We ran DFT (r2SCAN) on MnNa$_{3}$Np$_{3}$S$_{8}$ in R-3m and found that its calculated energy band gap is 0.00 eV.

We ran hybrid DFT (HSE06) on C$_{6}$H$_{12}$O$_{6}$ in P2$_{1}$ and found that its calculated energy band gap is 7.33 eV.

When SrPuNi2P2 in P-3m1 is calculated with hybrid DFT (HSE06), the calculated energy band gap is 0.00 eV.

When BiF$_{5}$ in C2/c is calculated with r2SCAN+rVV10, the calculated energy band gap is 2.81 eV.

When CdCu$_{2}$S$_{8}$Sn$_{3}$ in R-3m is calculated with DFT (r2SCAN), the calculated energy band gap is 0.86 eV.

We ran hybrid DFT (HSE06) on NiO$_{6}$PuY in P-31c and found that its calculated energy band gap is 2.68 eV.

We ran hybrid DFT (HSE06) on B$_{2}$NiO$_{6}$Pd in R-3 and found that its calculated energy band gap is 3.06 eV.

When Br$_{5}$InRb$_{4}$ in I4 is calculated with hybrid DFT (HSE06), the calculated energy band gap is 3.90 eV.

We ran hybrid DFT (HSE06) on CaFe4(PO4)4 in P-1 and found that its calculated energy band gap is 1.63 eV.

We ran hybrid DFT (HSE06) on Ag$_{2}$CaGe in Cm and found that its calculated energy band gap is 0.00 eV.

When NiPt3 in P63/mmc is calculated with hybrid DFT (HSE06), the calculated energy band gap is 0.00 eV.

When Sr4Hf3ZrO12 in P-1 is calculated with hybrid DFT (HSE06), the calculated energy band gap is 5.66 eV.